Simulation summary

V4MnSi3 (I4/mcm) was studied in r2SCAN meta-GGA, where its ρ × λ (worst axis) equals 40.6 ×10⁻¹⁶ Ω m².
ordered Hf0.5Ti2.5Fe2 (P4/mmm, #123) was studied in r2SCAN meta-GGA, where its ρ × λ (worst axis) equals 42.9 ×10⁻¹⁶ Ω m².
La2Rh3PdGa4 (P-4m2) was studied in r2SCAN meta-GGA, where its ρ × λ (worst axis) equals 30.0 ×10⁻¹⁶ Ω m².
Within r2SCAN meta-GGA, Ba8Rh3RuO16 (I4/mmm, #139) is found to have a ρ × λ (worst axis) of 919 ×10⁻¹⁶ Ω m² and a current spin polarisation P of -77 %.